Pd$_{5}$AuSn$_{2}$ (P4/mmm, #123) was studied in DFT-r2SCAN, where its density equals 12.22 g/cm³ and its states at Fermi level equals 0.39 per eV per atom.

Li$_{2}$Pd$_{2}$Be (R$\bar{3}$m, #166) was studied in DFT-r2SCAN, where its volume equals 12.3 Å³ per atom.

Within DFT-HSE06, Pt$_{2}$OS (P$\bar{4}$m2, #115) is found to have an energy of formation of -0.52 eV per atom.

Within r2SCAN+D4, Si2Te (Cmcm) is found to have a net moment of 0.00 μB per atom.

ilmenite-type CaPbO$_{3}$ (0001) was studied in DFT-r2SCAN, where its ionization potential equals 4.69 eV.

The (21-31) surface of Ni4Al3Si (R3) was studied in RPBE, where its adsorption energy of whole H2O in RPBE equals -0.34 eV.

Within DFT-r2SCAN, Co11Ga (P-3m1) is found to have a density of 9.10 g/cm³, an energy above competing phases of 43 meV/atom, a cohesive energy of 4.56 eV/atom and a states at Fermi level of 0.78 per eV per atom.

Experimentally, TlF (Pbcm) has a formation enthalpy of -324.7 kJ/mol (298 K). Within DFT-r2SCAN, tetragonal TlF (P4/nmm, #129) is found to have an energy of formation of -1.88 eV per atom.